formula & symmetry & case & method & remark & result \\
\hline
ordered W₀.₅Mo₀.₅N & Pmc2₁, orthorhombic & -3% biaxial strain in the (100) plane & PBEsol & - & DOS within ~0.2 eV of EF 0.354 states/eV per atom; E_strain 45.67 meV atom⁻¹; mean in-plane normal stress in the tension-positive convention -25.45 GPa \\
Zr3O & R-3c & +0.5% uniaxial strain along [0001] & PBE & doubtful & DOS within ~0.2 eV of EF 0.443 states/eV per atom \\
TaNbHf₃Mn & R3m, rhombohedral & - & PBE & - & DOS within ~0.2 eV of EF 0.814 states/eV per atom \\
LiAlNb₂O₆ & Pmm2, orthorhombic & at 2 GPa & LAK & - & DOS within ~0.2 eV of EF 0.288 states/eV per atom \\
KLaNb2O6 & P4/mmm & +3.6% shear strain between [001] and [100] & PBEsol & - & DOS within ~0.2 eV of EF 0.287 states/eV per atom \\
CoNiGe₄ & R3̄m, rhombohedral & +1% uniaxial strain along [0001], other dimensions held & PBE & - & DOS within ~0.2 eV of EF 0.332 states/eV per atom \\
Fe2Co3Ag3 & P4mm & +2.4% uniaxial strain along [100], other dimensions held & PBE & - & DOS within ~0.2 eV of EF 0.809 states/eV per atom; maximum spin magnetic moment on a single atom 2.961 Bohr magnetons; E_strain 3.810 meV atom⁻¹; uniaxial stress (tension positive) 3.751 GPa \\
D022-TiGa₃ & - & - & r2SCAN+rVV10 & - & DOS within ~0.2 eV of EF 0.327 states/eV per atom; ⟨vF⟩ 6.057 10⁵ m/s \\
ordered Ge₀.₅SiSn₀.₅C & Cm, monoclinic & +0.5% uniaxial strain along [010] & SCAN & - & DOS within ~0.2 eV of EF 0.043 states/eV per atom \\
Ti2AlC MAX phase & P63/mmc & - & PBE & - & DOS within ~0.2 eV of EF 0.346 states/eV per atom \\
PdNiGe₂ & Pmn2₁, orthorhombic & +3.6% biaxial strain in the (001) plane & PBEsol & - & DOS within ~0.2 eV of EF 0.306 states/eV per atom; E_strain 20.14 meV atom⁻¹; mean in-plane normal stress in the tension-positive convention 5.506 GPa \\
Cu3Au-type TaIr₃ & - & +1.5% biaxial strain in the (001) plane & WC & - & DOS within ~0.2 eV of EF 0.384 states/eV per atom; ⟨vF⟩ 5.928 10⁵ m/s \\
Mn2ReCSn & P4/mmm & -0.5% biaxial strain in the (001) plane & PW91 & - & DOS within ~0.2 eV of EF 0.591 states/eV per atom; spin polarization around the Fermi energy -19.01 %; maximum spin magnetic moment on a single atom 1.452 Bohr magnetons \\
TiPtSi₂ & Pmn2₁, orthorhombic & +0.75% biaxial strain in the (001) plane & PBE & - & DOS within ~0.2 eV of EF 0.440 states/eV per atom; E_strain 1.183 meV atom⁻¹; mean in-plane normal stress in the tension-positive convention 1.791 GPa \\
Ba₂TiWO₆ & P4/mmm, tetragonal & - & PBE & - & DOS within ~0.2 eV of EF 0.281 states/eV per atom \\
HfTiN & Pmn21 & +1.6% uniaxial strain along [010] & r²SCAN & - & DOS within ~0.2 eV of EF 0.430 states/eV per atom; E_strain 1.653 meV atom⁻¹; uniaxial stress (tension positive) 2.296 GPa \\
PbSiSe₃ & R3m, rhombohedral & - & TPSS & - & DOS within ~0.2 eV of EF 0.227 states/eV per atom \\
Cr₃MnSe₄ & P2/m, monoclinic & - & LDA & not the ground state & DOS within ~0.2 eV of EF 0.778 states/eV per atom; spin polarization around the Fermi energy 15.50 %; maximum spin magnetic moment on a single atom 3.469 Bohr magnetons \\
manganese sulfide (MnS) & P6₃/mmc, hexagonal & - & PBEsol & doubtful & DOS within ~0.2 eV of EF 0.345 states/eV per atom \\
CaNbO2S & P4/mmm & - & PW91 & - & DOS within ~0.2 eV of EF 0.271 states/eV per atom \\
nickel monosilicide (NiSi) & Pnma, orthorhombic & on the lattice of NiGe & AM05 & - & DOS within ~0.2 eV of EF 0.281 states/eV per atom \\
ordered Ti₀.₅Zr₀.₅Te₂ & P2/m, monoclinic & -1.2% uniaxial strain along [010] & LDA & doubtful & DOS within ~0.2 eV of EF 0.370 states/eV per atom \\
hexagonal close-packed zirconium & - & at 8 GPa & r²SCAN & - & DOS within ~0.2 eV of EF 0.822 states/eV per atom; ⟨vF⟩ 3.895 10⁵ m/s \\
SiZrCN & P4/mmm & - & PBE & - & DOS within ~0.2 eV of EF 0.164 states/eV per atom; ⟨vF⟩ 10.74 10⁵ m/s; VRH shear modulus G 149.8 GPa; Hill Young's modulus EH 362.1 GPa; elastic modulus C11 576.0 GPa; elastic modulus C12 62.71 GPa \\
IrPt & C2/m, monoclinic & at 6 GPa & PBE & - & DOS within ~0.2 eV of EF 1.268 states/eV per atom; ⟨vF⟩ 3.949 10⁵ m/s \\
FeCoNi₂B₂ & Fmm2, orthorhombic & +2.4% uniaxial strain along [010] & RPBE & - & DOS within ~0.2 eV of EF 0.808 states/eV per atom; spin polarization around the Fermi energy -36.07 %; maximum spin magnetic moment on a single atom 2.116 Bohr magnetons \\
HfVAsP & Imm2, orthorhombic & on the lattice of TaVAsP & PBE & - & DOS within ~0.2 eV of EF 0.747 states/eV per atom; ⟨vF⟩ 2.151 10⁵ m/s; spin polarization around the Fermi energy -16.82 %; maximum spin magnetic moment on a single atom 0.233 Bohr magnetons \\
GaAlNAs & P3m1 & -2% biaxial strain in the (0001) plane & PBE & - & DOS within ~0.2 eV of EF 0.136 states/eV per atom; E_strain 8.126 meV atom⁻¹; mean in-plane normal stress in the tension-positive convention -3.929 GPa \\
Ti4C3N & R-3m & -2% biaxial strain in the (0001) plane & PBE & - & DOS within ~0.2 eV of EF 0.227 states/eV per atom; E_strain 15.27 meV atom⁻¹; mean in-plane normal stress in the tension-positive convention -12.32 GPa \\
Cd₂Bi & P6/mmm, hexagonal & - & r²SCAN & doubtful & DOS within ~0.2 eV of EF 0.438 states/eV per atom; ⟨vF⟩ 9.895 10⁵ m/s \\
B2 ScCu & Pm3̄m, cubic & - & PBE & - & DOS within ~0.2 eV of EF 0.691 states/eV per atom; ⟨vF⟩ 4.827 10⁵ m/s \\
Ni₃Cd₃Te₄ & Pm, monoclinic & -2.4% biaxial strain in the (010) plane, other dimensions held & PBE & - & DOS within ~0.2 eV of EF 0.473 states/eV per atom \\